Simulation summary

NbIr2 (P6/mmm, No. 191) | DFT (r2SCAN) | elastic constant C13: 157.1 GPa | elastic constant C44: 61.58 GPa | Poisson's ratio (Hill average): 0.389 | longitudinal speed of sound in a polycrystal: 4.787 km/s | transverse speed of sound in a polycrystal: 2.039 km/s | elastic Debye temperature: 274.9 K
ZnSc2O (R-3m, No. 166) | DFT-LDA | elastic constant C13: 76.87 GPa | elastic constant C33: 199.7 GPa | elastic constant C44: 70.31 GPa | Poisson's ratio (Hill average): 0.271 | longitudinal speed of sound in a polycrystal: 6.424 km/s | transverse speed of sound in a polycrystal: 3.599 km/s
Sc2ZrPd (P4/mmm, No. 123) | vdW-DF-cx | elastic constant C13: 72.43 GPa | elastic constant C33: 119.0 GPa | elastic constant C44: 59.10 GPa | Poisson's ratio (Hill average): 0.293 | longitudinal speed of sound in a polycrystal: 5.118 km/s | transverse speed of sound in a polycrystal: 2.770 km/s
K4Na2SbBi (P-6m2, No. 187) | DFT (r2SCAN) | elastic constant C13: 6.18 GPa | elastic constant C33: 28.38 GPa | elastic constant C44: 7.97 GPa | Poisson's ratio (Hill average): 0.224 | longitudinal speed of sound in a polycrystal: 3.153 km/s | transverse speed of sound in a polycrystal: 1.880 km/s